Simulation summary

A two-dimensional crystal of GaSe was studied in HSE06@PBE, where its calculated direct band gap equals 2.660 eV.
MgSn3Cd2O6 (P4mm, #99) (under an applied pressure of 1.5 GPa) was studied in r2SCAN, where its calculated direct band gap equals 0.925 eV.
Within PBEsol, 4H-SiC (P63mc, #186) (-1% strain applied along the [11-20] axis) is found to have a calculated direct band gap of 3.163 eV. Experimentally, unstrained SiC (3C, F-43m) has a smallest direct gap of 5.8 eV (X5v-X1c critical point transition, assigned with band calculation, reflectivity).
Within PBE, AlB3N2P2 (R3m, #160) (under an applied pressure of 9 GPa) is found to have a calculated direct band gap of 1.216 eV.